| compound | space group | method | remark | magnetization M [μ_B/atom] |
|---|---|---|---|---|
| LiNbMoO6 | P-421m | r2SCANh | - | 0.00 |
| Ba3Pt3Al2 | P-62m | vdW-DF3-opt2 | - | 0.00 |
| α-B2O3 | P3_121 | r2SCAN meta-GGA | - | 0.00 |
| BaYAlTiO6 | Cm | HSEsol | - | 0.00 |
| Ba4MgGe2N6 | Fddd | r2SCAN meta-GGA | - | 0.00 |
| LiGaGe2N4 | I-4 | HSE06 hybrid DFT | - | 0.00 |
| Li2BaTb3ScTe6 | R3m | r2SCAN meta-GGA | 4f moments left out | 0.00 |
| RuB | P6_3/mmc | r2SCAN meta-GGA | - | 0.00 |
| beta-Li2BeSiO4 | - | r2SCAN meta-GGA | - | 0.00 |
| SrLaC4 | C2/m | r2SCAN meta-GGA | - | 0.00 |
| CdAl2SnN4 | Pmn2_1 | r2SCAN+rVV10 | - | 0.00 |
| Pd17Ga5Th10O18 | I4/mmm | r2SCAN meta-GGA | - | 0.00 |
| KTl3Te2SeS | P2_1 | optB86b-vdW | - | 0.00 |
| LiWRuRh | F-43m | HSE06 hybrid DFT | - | 0.00 |
| W7MoSe16 | P-6m2 | r2SCAN+rVV10 | - | 0.00 |
| Mg11HgAs8 | Cc | r2SCAN+rVV10 | - | 0.00 |
| BeSi2B2 | I-42d | r2SCAN meta-GGA | - | 0.00 |
| Ba4ScCrMo2O12 | R-3m | r2SCAN meta-GGA | - | 0.05 |
| InAlP2 | P-4m2 | r2SCAN+rVV10 | - | 0.00 |
| Ba3CdCo2O6 | C2 | r2SCAN+U | - | 0.00 |
| Fe2GeS4 | I-4 | r2SCANh | - | 0.00 |
| Ir3AlGe3 | P4_12_12 | r2SCAN meta-GGA | - | 0.00 |
| LiAlGe2Si5As2 | C2/m | r2SCAN meta-GGA | - | 0.00 |
| LiGe3As3 | R3m | r2SCAN+rVV10 | - | 0.00 |